At the rev-vdW-DF2 level, a neutral Te vacancy (next to 3 Mo) in ordered W0.5Mo0.5Te2 (P-6m2) (24-atom supercell, elemental reference states) shows a formation energy of 2.89 eV.

At the DFT (r2SCAN) level, a neutral O interstitial in CuO (P42/mmc) (32-atom cell, Cu-rich) (remark: doubtful: it includes the strain energy of another functional's geometry) shows a formation energy of 3.32 eV.

According to AM05, a neutral Sb vacancy (next to 2 Cd, 6 Na and 1 Sr) in Na2SrCdSb2 (Pmc21) (24-atom cell, from the pure elements) (remark: doubtful: it includes the strain energy of another functional's geometry) has a formation energy of 1.93 eV.

At the SevenNet-l3i5 (machine-learned potential) level, a neutral Fe vacancy (next to 8 Ni and 4 Pt) in Fe2Pt3Ni3 (P-4m2) (-2% biaxial (001) strain, 32-atom supercell, elemental reference states) shows a formation energy of 1.35 eV.

According to PET-OMat-S (machine-learned potential), a neutral Cd vacancy in ordered Mg0.25Cd0.25Zn0.5S (Amm2) (32-atom supercell, elemental reference states) has a formation energy of 3.77 eV.

At the DFT (r2SCAN) level, a neutral Si vacancy (site 4 of 6) in Si6Ge5Sn (P1) (24-atom cell, from the pure elements) (remark: doubtful) shows a formation energy of 2.06 eV.

According to PET-OMat-S (machine-learned potential), neutral H at an interstitial site in wurtzite gallium phosphide (P63mc) (in the gallium-rich limit, using a cell of 36 atoms) has a formation energy of 1.21 eV.

According to PBE+D3(BJ), a neutral Te vacancy in Hf2ZrS5Te (P3m1) (36-atom supercell, elemental reference states) (remark: doubtful) has a formation energy of 2.86 eV.

At the DFT-PBE level, a neutral Mg vacancy in ordered Mg0.25Zn0.75O (Amm2) (32-atom supercell, elemental reference states) shows a formation energy of 7.83 eV.

According to MACE-MPA-0 (machine-learned potential), a neutral Li interstitial in Al3PAs2 (C222) (24-atom cell, from the pure elements) has a formation energy of -0.22 eV.

According to DFT-PBEsol, a neutral Al vacancy in Zr2AlN MAX phase (32-atom supercell, elemental reference states) has a formation energy of 3.09 eV.

At the PET-OMat-S (machine-learned potential) level, a neutral Mo vacancy (site 1 of 2) in TaWMo2N4 (P2/m) (32-atom supercell, elemental reference states) shows a formation energy of 0.63 eV.